monoclinic Y5SiSe5 in C2/m, no. 12
functional: DFT-PBEsol
frequency of the lowest Γ-point optical mode (negative values denote imaginary frequencies): 63.33 cm-1

orthorhombic Sc2Se2Te in Immm, no. 71
functional: PET-OMAD-S (machine-learned potential)
frequency of the lowest Γ-point optical mode (negative values denote imaginary frequencies): 45.08 cm-1

rhombohedral CoIr2Ru2 in R3m, no. 160
functional: DFT (r2SCAN)
remark: doubtful
frequency of the lowest Γ-point optical mode (negative values denote imaginary frequencies): 75.95 cm-1

monoclinic Hf3S2Se2Te2 in C2, no. 5
functional: PET-MAD-S 1.6+D3(BJ) (machine-learned potential)
frequency of the lowest Γ-point optical mode (negative values denote imaginary frequencies): 60.12 cm-1

hexagonal Zn3Ni2PtZr3 in P-62m, no. 189
functional: DFT-PBEsol
frequency of the lowest Γ-point optical mode (negative values denote imaginary frequencies): 101.6 cm-1

orthorhombic ZnHg2O3 in Cmc21, no. 36
functional: DFT-PBEsol
frequency of the lowest Γ-point optical mode (negative values denote imaginary frequencies): 31.91 cm-1

rhombohedral Ni2PdPt in R-3m, no. 166
functional: DFT (r2SCAN)
frequency of the lowest Γ-point optical mode (negative values denote imaginary frequencies): 71.30 cm-1

tetragonal Ni5Pd2Fe in I4/mmm, no. 139
functional: DFT (r2SCAN)
frequency of the lowest Γ-point optical mode (negative values denote imaginary frequencies): 122.9 cm-1